Formula, Case, Method, Remark, Result
(2×2)-O_hcp/Ru(0001) at θ_O = 0.25, "surface O atom (bonded to 3 Ru, and to Hf of the adsorbate; 0.1 Å above the adsorbate-free surface's top heavy atom) beside intact adsorbed Hf(NEtMe)4, θ = 0.57 nm⁻²", PBEsol ΔSCF on r²SCAN+rVV10 geometries, "its lab check passed, but had no case like this", "O 1s binding energy (referenced to the Fermi level, calibrated to one measured line) 531.06 eV"
O-site vacancy in 1:1 In:Ga amorphous oxide (cation atomic ratio), "O coordination 2 In + 1 Ga, mean of 6 sites", HSE06, a learned potential made the glass; not checked against measurements, "E_a,min (single vacancy hop, q = +2) 0.67 eV"